DFT results

With GGA-PBEsol, we obtain for Nb$_\text{V}$ in L12 Rh$_{3}$V (1 of 8 replaced) a substitution energy of -0.48 eV.

With HSE, we obtain for Ca$_\text{Sr}$ in AgSrSi (space group P6$_{3}$/mmc, No. 194) (1 of 8 replaced) a substitution energy of 0.13 eV.

Calculations on Pb$_\text{Cu}$ in InCuGe$_{2}$O$_{6}$ (space group R3, No. 146) (1 of 4 replaced) with HSE (remark: doubtful: it includes the strain energy of another functional's geometry) yield a substitution energy of 1.20 eV.

Calculations on Au$_\text{Zn}$ in ZnCd$_{3}$O$_{4}$ (space group Pmn2$_{1}$, No. 31) (1 of 4 replaced) with r²SCAN (remark: doubtful: it includes the strain energy of another functional's geometry) yield a substitution energy of 4.52 eV.

With GGA-PBEsol, we obtain for Bi$_\text{As}$ in NiNbBaAs$_{2}$ (space group I$\bar{4}$m2, No. 119) (1 of 10 replaced) a substitution energy of 1.61 eV.

With r²SCAN, we obtain for Mg$_\text{In}$ (6-fold site) in InAgNi$_{2}$ (space group P$\bar{3}$m1, No. 164) (1 of 9 replaced) a substitution energy of 0.42 eV.

With MACE-MPA-0 (machine-learned potential), we obtain for Ni substituting for Au in LaAu2Ge2 (space group I4/mmm) (1 in 10) a substitution energy of -0.15 eV.

With HSE, we obtain for La$_\text{Sr}$ (site 1 of 2) in CrSr$_{2}$N$_{3}$ (space group P$\bar{1}$, No. 2) (1 of 12 replaced) (remark: doubtful: it includes the strain energy of another functional's geometry) a substitution energy of -0.36 eV.

Calculations on Ga$_\text{Al}$ in Al$_{2}$PtHf$_{2}$ (space group P4/mbm, No. 127) (1 of 16 replaced) with HSE yield a substitution energy of -0.06 eV.

Calculations on V substituting for Hf in Mg2HfSnO6 (space group R3) (1 in 4) with r2SCAN-L (remark: doubtful: it includes the strain energy of another functional's geometry) yield a substitution energy of 4.07 eV.

Calculations on Lu substituting for Nb in Nb3Ir (space group Pm-3n) (1 in 24) with SevenNet-0 (machine-learned potential) yield a substitution energy of 0.58 eV.

Calculations on Br$_\text{Te}$ (site 6 of 7) in Hg$_{6}$CdTe$_{7}$ (space group Cm, No. 8) (1 of 21 replaced) with PET-OMat-S (machine-learned potential) yield a substitution energy of -0.52 eV.

Calculations on Sb$_\text{Pb}$ (site 3 of 4) in SnPb$_{4}$Se$_{2}$Te$_{3}$ (space group Fmm2, No. 42) (1 of 12 replaced) with GAM (remark: doubtful) yield a substitution energy of 1.53 eV.

Calculations on Zr substituting for Ca (next to 8 In, 3 Pt and 2 Sn) in Ca2Pt2In3Sn (space group Cm) (1 in 8) with vdW-DF3-opt2 (remark: doubtful: it includes the strain energy of another functional's geometry) yield a substitution energy of 1.12 eV.

Calculations on Hf substituting for Ta in ScTaFe4 (space group F-43m) (1 in 4) with AM05 (remark: doubtful: it includes the strain energy of another functional's geometry) yield a substitution energy of -0.48 eV.

With HSE, we obtain for Zn$_\text{Sn}$ (site 4 of 4) in Sn$_{3}$InAu$_{2}$ (space group P$\bar{6}$m2, No. 187) (1 of 18 replaced) (remark: doubtful: it includes the strain energy of another functional's geometry) a substitution energy of 0.22 eV.

Calculations on Zr$_\text{Ta}$ in Ta$_{2}$Ba$_{3}$O$_{8}$ (space group R$\bar{3}$m, No. 166) (1 of 4 replaced) with GGA-PBEsol yield a substitution energy of 2.51 eV.

Calculations on Cu$_\text{Au}$ in Au$_{2}$NiSc$_{3}$ (space group P4/mmm, No. 123) (1 of 8 replaced) with BEEF-vdW (remark: doubtful: it includes the strain energy of another functional's geometry) yield a substitution energy of 0.92 eV.

With HSE, we obtain for P$_\text{S}$ (site 4 of 8) in WNbTa$_{2}$S$_{8}$ (space group P3m1, No. 156) (1 of 32 replaced) (remark: doubtful: it includes the strain energy of another functional's geometry) a substitution energy of 2.03 eV.

With HSE, we obtain for In substituting for Zn (site 3 of 3) in MgZn3Se3Te (space group R3m) (1 in 12) (remark: doubtful: it includes the strain energy of another functional's geometry) a substitution energy of 1.80 eV.

Calculations on Sn$_\text{Ta}$ in TaCoBa$_{2}$O$_{6}$ (space group Fm$\bar{3}$m, No. 225) (1 of 4 replaced) with GGA-PBEsol yield a substitution energy of 6.17 eV.

Calculations on Ta$_\text{Ti}$ in Mo$_{2}$TiSi$_{2}$C$_{5}$ (space group R3m, No. 160) (1 of 4 replaced) with vdW-DF-cx (remark: doubtful: it includes the strain energy of another functional's geometry) yield a substitution energy of 0.41 eV.

With DFT-LDA, we obtain for N$_\text{C}$ (site 5 of 5) in silicon carbide (SiC) (space group P3m1, No. 156) (1 of 20 replaced) (remark: doubtful: it includes the strain energy of another functional's geometry) a substitution energy of -0.83 eV.

With PET-OMat-S (machine-learned potential), we obtain for Li$_\text{Ni}$ in Ni$_{2}$ZrSi$_{2}$ (space group I4/mmm, No. 139) (1 of 10 replaced) a substitution energy of 0.81 eV.

Calculations on C$_\text{B}$ in Ir$_{2}$BaB$_{2}$ (space group I4/mmm, No. 139) (1 of 10 replaced) with GGA-PBEsol yield a substitution energy of 1.65 eV.

Calculations on Ga$_\text{B}$ in Pt$_{6}$YB$_{2}$ (space group P$\bar{3}$1m, No. 162) (1 of 6 replaced) with r2SCAN+SOC yield a substitution energy of 1.55 eV.

Calculations on Co substituting for Cr in CrTi2MoN4 (space group P3m1) (1 in 4) with HSE (remark: doubtful: it includes the strain energy of another functional's geometry) yield a substitution energy of -1.30 eV.

With HSE, we obtain for W$_\text{Sc}$ in CuIrSc$_{2}$ (space group Fm$\bar{3}$m, No. 225) (1 of 16 replaced) (remark: doubtful: it includes the strain energy of another functional's geometry) a substitution energy of 2.51 eV.

With r2SCAN+SOC, we obtain for Zn$_\text{In}$ in In$_{2}$Ca$_{5}$ (space group C2/c, No. 15) (1 of 8 replaced) (remark: doubtful: it includes the strain energy of another functional's geometry) a substitution energy of 1.32 eV.

With HSE, we obtain for Sn$_\text{Bi}$ (site 1 of 2) in SiBi$_{4}$Te$_{7}$ (space group P$\bar{3}$m1, No. 164) (1 of 16 replaced) (remark: doubtful: it includes the strain energy of another functional's geometry) a substitution energy of 0.27 eV.

Calculations on Bi$_\text{Se}$ (site 2 of 2) in MoSeTe (space group Imm2, No. 44) (1 of 8 replaced) with rVV10 yield a substitution energy of 1.97 eV.

Calculations on Bi$_\text{Ca}$ (12-fold site) in Ca$_{2}$AsH (space group Cmcm, No. 63) (1 of 16 replaced) with r2SCAN+rVV10+SOC (remark: doubtful: it includes the strain energy of another functional's geometry) yield a substitution energy of 3.25 eV.